First-principles data

With harmonic transition-state theory on r²SCAN+rVV10//rev-vdW-DF2, we obtain for the reaction NH* + O* → OH* + N* on Sc/Si-terminated ScSi(010) (axes c < a < b) (remark: the same calculation in rev-vdW-DF2 missed its lab check on barriers; the program warned about an electronic state; a lower minimum lies just before the saddle) a log10 of the forward rate constant in site⁻¹ s⁻¹ at 200 °C and unit coverages of 11.4, a log10 of the forward rate constant in site⁻¹ s⁻¹ at 300 °C and unit coverages of 11.8 and a log10 of the forward rate constant in site⁻¹ s⁻¹ at 400 °C and unit coverages of 12.1.
With harmonic transition-state theory on r²SCAN+rVV10//rev-vdW-DF2, we obtain for the reaction Ru(dmbd)* → Ru(CH3C(CH2)C(CH2)CH2)* + H* on Ru/Si-terminated CsCl-type RuSi(110) (dmbd: 2,3-dimethylbutadiene) (remark: the same calculation in rev-vdW-DF2 missed its lab check on barriers; the barrier may be too low, as DFT didn't follow the whole path) a log10 of the rate constant of the forward reaction in s⁻¹ at 200 °C of 2.7, a log10 of the rate constant of the forward reaction in s⁻¹ at 300 °C of 4.5, a log10 of the rate constant of the forward reaction in s⁻¹ at 400 °C of 5.7 and a log10 of the backward rate constant in site⁻¹ s⁻¹ at 300 °C and unit coverages of 8.1.
With harmonic transition-state theory on rev-vdW-DF2, we obtain for the loss of one H atom from adsorbed CH3C to the Co(0001) surface, leaving CH2C* and H* (remark: this method missed its lab check on barriers) a log10 of the rate constant of the forward reaction in s⁻¹ at 200 °C of 6.1, a log10 of the rate constant of the forward reaction in s⁻¹ at 300 °C of 7.2, a log10 of the rate constant of the forward reaction in s⁻¹ at 400 °C of 7.9 and a log10 of the backward rate constant in site⁻¹ s⁻¹ at 300 °C and unit coverages of 8.4.
With harmonic transition-state theory on RPBE//rev-vdW-DF2, we obtain for CHNH* decomposition to CNH* + H* over Mo/N-terminated β-Mo2N(001) a log10 of the rate constant of the forward reaction in s⁻¹ at 200 °C of 7.8, a log10 of the rate constant of the forward reaction in s⁻¹ at 300 °C of 8.7 and a log10 of the rate constant of the forward reaction in s⁻¹ at 400 °C of 9.4.
Calculations on the reaction Mo(CO)2(NO)* → Mo(CO)(NO)* + CO* on Mo(321) with harmonic transition-state theory on optB88-vdW//rev-vdW-DF2 (remark: the same calculation in rev-vdW-DF2 missed its lab check on barriers; the saddle has no imaginary mode on a rigid slab) yield a log10 of the rate constant of the forward reaction in s⁻¹ at 200 °C of 7.2, a log10 of the rate constant of the forward reaction in s⁻¹ at 300 °C of 8.2, a log10 of the rate constant of the forward reaction in s⁻¹ at 400 °C of 9.0 and a log10 of the backward rate constant in site⁻¹ s⁻¹ at 300 °C and unit coverages of 6.6.
Calculations on the reaction Cu(acac)* + O* → Cu* + CH3C(O)2CHC(CH3)O* on Cu(111) (acac: acetylacetonate) with harmonic transition-state theory on r²SCAN+rVV10//rev-vdW-DF2 (remark: the same calculation in rev-vdW-DF2 missed its lab check on barriers; the saddle is only one stage's, and another may be higher; DFT didn't follow the whole path) yield a log10 of the forward rate constant in site⁻¹ s⁻¹ at 200 °C and unit coverages of -1.0, a log10 of the forward rate constant in site⁻¹ s⁻¹ at 300 °C and unit coverages of 1.0, a log10 of the forward rate constant in site⁻¹ s⁻¹ at 400 °C and unit coverages of 2.5 and a log10 of the backward rate constant in site⁻¹ s⁻¹ at 300 °C and unit coverages of 9.4.
Calculations on the reaction CH3CCH(a) → CH3CC(a) + H(a) on IrSi(011), Si termination, b < a < c axis convention with harmonic transition-state theory on r²SCAN+rVV10//rev-vdW-DF2 (remark: the same calculation in rev-vdW-DF2 missed its lab check on barriers) yield a log10 of the rate constant of the forward reaction in s⁻¹ at 200 °C of 1.8, a log10 of the rate constant of the forward reaction in s⁻¹ at 300 °C of 3.8, a log10 of the rate constant of the forward reaction in s⁻¹ at 400 °C of 5.2, a log10 of the backward rate constant in site⁻¹ s⁻¹ at 300 °C and unit coverages of 6.0 and a log10 of the probability of reaction per surface impingement from the gas at 300 °C of 0.0.
Calculations on the loss of one H atom from adsorbed Ir(C2H5)F5 to the Ir(111) surface, leaving Ir(C2H4)F5* and H* with harmonic transition-state theory on optB88-vdW//rev-vdW-DF2 (remark: the same calculation in rev-vdW-DF2 missed its lab check on barriers; further bonds break past the saddle) yield a log10 of the rate constant of the forward reaction in s⁻¹ at 200 °C of 2.9, a log10 of the rate constant of the forward reaction in s⁻¹ at 300 °C of 4.5, a log10 of the rate constant of the forward reaction in s⁻¹ at 400 °C of 5.7 and a log10 of the backward rate constant in site⁻¹ s⁻¹ at 300 °C and unit coverages of 1.6.
Calculations on the reaction HCO* → CO* + H* on Si-terminated hexagonal MoSi2(10-11) with harmonic transition-state theory on r²SCAN+rVV10//rev-vdW-DF2 (remark: the same calculation in rev-vdW-DF2 missed its lab check on barriers; the saddle has no imaginary mode on a rigid slab; a much lower path may exist; the saddle is mainly another motion than the bond's breaking) yield a log10 of the rate constant of the forward reaction in s⁻¹ at 200 °C of 0.2, a log10 of the rate constant of the forward reaction in s⁻¹ at 300 °C of 2.6, a log10 of the rate constant of the forward reaction in s⁻¹ at 400 °C of 4.3 and a log10 of the backward rate constant in site⁻¹ s⁻¹ at 300 °C and unit coverages of 0.0.
Calculations on the reaction Al(Me-amd)(CH3)2* → Al(CH3)2* + Me-amd* on Ru(0001) (Me-amd: N,N'-dimethylacetamidinate) with harmonic transition-state theory on rev-vdW-DF2 (remark: this method missed its lab check on barriers; a bond is so stretched that an adsorbate may be little more than its pieces) yield a log10 of the rate constant of the forward reaction in s⁻¹ at 200 °C of 9.2, a log10 of the rate constant of the forward reaction in s⁻¹ at 300 °C of 10.0 and a log10 of the rate constant of the forward reaction in s⁻¹ at 400 °C of 10.6.
Calculations on acac* → CH3CCHC(CH3)O* + O* on Al/Sc-terminated Al3Sc(111) (acac: acetylacetonate) with harmonic transition-state theory on optB88-vdW//rev-vdW-DF2 (remark: the same calculation in rev-vdW-DF2 missed its lab check on barriers) yield a log10 of the rate constant of the forward reaction in s⁻¹ at 200 °C of 10.0, a log10 of the rate constant of the forward reaction in s⁻¹ at 300 °C of 10.4, a log10 of the rate constant of the forward reaction in s⁻¹ at 400 °C of 10.7 and a log10 of the backward rate constant in site⁻¹ s⁻¹ at 300 °C and unit coverages of -4.5.
Calculations on the reaction OSiO* → SiO* + O* on Al-terminated RuAl(100) with harmonic transition-state theory on r²SCAN+rVV10//rev-vdW-DF2 (remark: the same calculation in rev-vdW-DF2 missed its lab check on barriers) yield a log10 of the rate constant of the forward reaction in s⁻¹ at 200 °C of -3.8, a log10 of the rate constant of the forward reaction in s⁻¹ at 300 °C of -1.0, a log10 of the rate constant of the forward reaction in s⁻¹ at 400 °C of 1.0 and a log10 of the backward rate constant in site⁻¹ s⁻¹ at 300 °C and unit coverages of 8.8.
Calculations on Al(CH3)2Cl2(a) → Al(CH3)2Cl(a) + Cl(a) on RhAl(110)-Al/Rh with harmonic transition-state theory on rev-vdW-DF2 (remark: this method missed its lab check on barriers; no saddle was found on the path) yield a log10 of the rate constant of the forward reaction in s⁻¹ at 200 °C of 10.4, a log10 of the rate constant of the forward reaction in s⁻¹ at 300 °C of 10.7, a log10 of the rate constant of the forward reaction in s⁻¹ at 400 °C of 10.9 and a log10 of the backward rate constant in site⁻¹ s⁻¹ at 300 °C and unit coverages of 7.9.
Calculations on the elementary step WBr2(ads) + H(ads) → WBr(ads) + HBr(ads) on tetragonal WSi2(112) with Si termination with harmonic transition-state theory on optB88-vdW//rev-vdW-DF2 (remark: the same calculation in rev-vdW-DF2 missed its lab check on barriers; only an estimate, as no saddle converged) yield a log10 of the forward rate constant in site⁻¹ s⁻¹ at 200 °C and unit coverages of -2.6, a log10 of the forward rate constant in site⁻¹ s⁻¹ at 300 °C and unit coverages of 0.3, a log10 of the forward rate constant in site⁻¹ s⁻¹ at 400 °C and unit coverages of 2.3 and a log10 of the backward rate constant in site⁻¹ s⁻¹ at 300 °C and unit coverages of 13.0.
With harmonic transition-state theory on optB88-vdW//rev-vdW-DF2, we obtain for SiH2F(ads) → SiHF(ads) + H(ads) on Si-terminated NiSi2(111) (remark: the same calculation in rev-vdW-DF2 missed its lab check on barriers) a log10 of the rate constant of the forward reaction in s⁻¹ at 200 °C of 4.6, a log10 of the rate constant of the forward reaction in s⁻¹ at 300 °C of 5.9, a log10 of the rate constant of the forward reaction in s⁻¹ at 400 °C of 6.8 and a log10 of the backward rate constant in site⁻¹ s⁻¹ at 300 °C and unit coverages of 6.9.
With harmonic transition-state theory on rev-vdW-DF2, we obtain for the reaction SiH2SiH2* → 2 SiH2* on Co/Si-terminated CoSi(100) (remark: this method missed its lab check on barriers; the saddle has no imaginary mode on a rigid slab) a log10 of the rate constant of the forward reaction in s⁻¹ at 200 °C of 6.4, a log10 of the rate constant of the forward reaction in s⁻¹ at 300 °C of 7.6, a log10 of the rate constant of the forward reaction in s⁻¹ at 400 °C of 8.5 and a log10 of the backward rate constant in site⁻¹ s⁻¹ at 300 °C and unit coverages of 9.7.